Computed values

Compound & Symmetry & Case & Theory & Heat of formation [eV per atom] \\
\hline
ThPaPt2 & P21/m & - & r2SCAN & -1.06 \\
Ag4 O1 & P-43m, #215 & - & r2SCAN & -0.05 \\
KNa3MgCr3O12 & C2/c & no spin & r2SCAN & -2.12 \\
Be1 Ca1 Ge1 & P4/nmm, #129 & - & r2SCAN+rVV10 & -0.46 \\
B1 O3 Rh1 & C2/c, #15 & - & r2SCAN & -1.58 \\
Ba5 Ge2 Hf5 S19 & P2_1, #4 & - & r2SCAN+rVV10 & -1.80 \\
Ba1 Pd2 Si2 & I4/mmm, #139 & - & r2SCAN & -0.68 \\
Cl3 Sn1 & R3, #146 & - & r2SCAN+rVV10 & -1.20 \\
H4 Na2 Pt1 & I4/mmm, #139 & - & r2SCAN & -0.45 \\
F4 H3 N1 O1 & R3, #146 & - & rev-vdW-DF2 & -1.24 \\
zincblende boron arsenide & - & - & HSE06 & -0.11 \\
TlScO2 & R-3m & - & r2SCAN & -2.55 \\